Simulation summary

[r²SCAN+rVV10] Te2Br [Imm2]: net magnetization = 0.00 Bohr magnetons per atom
[GGA-PBE] hexagonal WOsB4 [No. 187]: net magnetization = 0.00 Bohr magnetons per atom
[r²SCAN] orthorhombic Mn3CoNi2As3 [No. 44]: formation energy per atom = -0.36 eV/atom
[r²SCAN] Co5S4 [P-43m]: mass density = 4.92 g/cc, cohesive energy (E_coh) = 4.26 eV/atom, density of states at the Fermi level = 0.428 per eV per atom